tetragonal FeRh2Al (P4/mmm, no. 123) | WC | mean density of states in a window of roughly ±0.2 eV centred on EF: 0.668 states/eV per atom | average Fermi velocity: 2.953 10⁵ m/s | spin polarization ratio near the Fermi energy: -73.61 % | largest atomic spin magnetic moment: 3.076 Bohr magnetons | MAE (positive for easy axis): 0.009 meV/atom | uniaxial magnetocrystalline anisotropy constant Ku (positive for easy axis): 0.116 MJ/m³
tetragonal Hf2Ti2IrCu (P4/mmm, no. 123) | r²SCAN+SOC | mean density of states in a window of roughly ±0.2 eV centred on EF: 0.423 states/eV per atom
tetragonal TaTcIrAl (P4_2/mmc, no. 131) | GGA-PBEsol | mean density of states in a window of roughly ±0.2 eV centred on EF: 0.139 states/eV per atom
rhombohedral Ti2CoPtSi2 (R3m, no. 160) | MN15-L | mean density of states in a window of roughly ±0.2 eV centred on EF: 0.555 states/eV per atom
B11 TiCu, +1.5% shear, axes [001] and [100] | PBEsol+D3(BJ)-ATM | mean density of states in a window of roughly ±0.2 eV centred on EF: 0.580 states/eV per atom | average Fermi velocity: 4.033 10⁵ m/s | E_strained − E_unstrained: 1.015 meV/atom | stress in shear: 1.617 GPa
monoclinic MnFe4Ni3 (C2, no. 5) | HSE | mean density of states in a window of roughly ±0.2 eV centred on EF: 0.307 states/eV per atom | spin polarization ratio near the Fermi energy: -27.32 % | largest atomic spin magnetic moment: 3.849 Bohr magnetons
tetragonal LaIrAs (I4_1md, no. 109), -3% uniaxial deformation along [100] | optB88-vdW (remark: doubtful: the average over energy may be far from the value at the Fermi level itself, and can even change the other way) | mean density of states in a window of roughly ±0.2 eV centred on EF: 0.563 states/eV per atom
hexagonal CaPt3Si2 (P6/mmm, no. 191), same cell size and shape as CaNi3Si2 | r²SCAN | mean density of states in a window of roughly ±0.2 eV centred on EF: 0.309 states/eV per atom | isotropic shear modulus μ (Hill approximation): 156.2 GPa | VRH Young's modulus: 416.3 GPa | elastic stiffness coefficient c11: 576.1 GPa | elastic stiffness coefficient c12: 277.6 GPa | elastic stiffness coefficient c13: 327.1 GPa
cubic MnAgCuAl (F-43m, no. 216), (001) plane strained biaxially by +1% | GGA-PBEsol | mean density of states in a window of roughly ±0.2 eV centred on EF: 0.342 states/eV per atom | average Fermi velocity: 7.635 10⁵ m/s | spin polarization ratio near the Fermi energy: -8.12 % | largest atomic spin magnetic moment: 3.536 Bohr magnetons | MAE (positive for easy axis): 0.003 meV/atom | uniaxial magnetocrystalline anisotropy constant Ku (positive for easy axis): 0.030 MJ/m³
MoNi4Pd2Zn (P-4m2) | LAK | mean density of states in a window of roughly ±0.2 eV centred on EF: 0.427 states/eV per atom
monoclinic La2Mo2C3 (C2/m, no. 12), (100) plane strained biaxially by +3%, remaining dimensions unchanged | TM (remark: doubtful: the average over energy may be far from the value at the Fermi level itself, and can even change the other way) | mean density of states in a window of roughly ±0.2 eV centred on EF: 0.450 states/eV per atom
Sc4AuAg2Cd (R-3m), +3% uniaxial strain along [0001] | GGA-PBEsol | mean density of states in a window of roughly ±0.2 eV centred on EF: 0.904 states/eV per atom | E_strained − E_unstrained: 7.202 meV/atom | axial stress under uniaxial loading (tensile positive): 3.673 GPa
Zr2Co3Ni (R-3m) | r²SCAN+rVV10 | mean density of states in a window of roughly ±0.2 eV centred on EF: 1.206 states/eV per atom
orthorhombic Ta7W (Cmmm, no. 65), uniaxially strained by +2% along [100], zero transverse strain | OFR2 | mean density of states in a window of roughly ±0.2 eV centred on EF: 1.258 states/eV per atom
zincblende MnTe | LDA | mean density of states in a window of roughly ±0.2 eV centred on EF: 0.865 states/eV per atom | average Fermi velocity: 2.893 10⁵ m/s | spin polarization ratio near the Fermi energy: -41.66 % | largest atomic spin magnetic moment: 3.946 Bohr magnetons | MAE (positive for easy axis): 0.000 meV/atom | uniaxial magnetocrystalline anisotropy constant Ku (positive for easy axis): 0.000 MJ/m³; vs observed: MnTe (NiAs type, P63/mmc): ordered moment = 5 μB (for Mn)
monoclinic Ni4AuIn (C2/m, no. 12), under an applied pressure of 2.5 GPa | vdW-DF-C09 | mean density of states in a window of roughly ±0.2 eV centred on EF: 1.243 states/eV per atom